First-principles data

| Formula | Symmetry | Functional | Result |
|---|---|---|---|
| Ti2NbN3 | Immm | HSE06 | computed band gap 0.00 eV |
| NiCr3(OH)6Cl2 | R-3m | r²SCAN+U | H 1s electron count per atom (filled states) 0.3; centre of gravity of the occupied H 1s states with respect to the top of the valence band -8.08 eV; Cl 3p electron count per atom (filled states) 5.6; centre of gravity of the occupied Cl 3p states with respect to the top of the valence band -3.73 eV |
| TiPtCu | Cmcm | r2SCAN | ratio of absorption cross-section to particle volume for a small sphere suspended in water at wavelengths of 400 to 700 nm 9.9 μm²/μm³; ratio of absorption cross-section to particle volume for a small sphere suspended in water at wavelengths of 700 to 1350 nm 4.6 μm²/μm³ |
| GaVI4 | P2/m | r²SCAN+U+rVV10 | Ga 4s electron count per atom (filled states) 1.6; barycentre of the filled part of the Ga 4s band referenced to the Fermi energy -5.05 eV; Ga 4p electron count per atom (filled states) 1.5; V 3d electron count per atom (filled states) 3.7; barycentre of the filled part of the V 3d band referenced to the Fermi energy -1.87 eV; I 5p electron count per atom (filled states) 5.2 |